Calculated properties

| Formula | Space group | Case | Functional | Average volume per atom [Å³/atom] |
|---|---|---|---|---|
| LaNiAl₄Ge₂ | R-3m, #166 | under biaxial strain of +2% in the (0001) plane | MACE-MPA-0 (machine-learned potential) | 20.3 |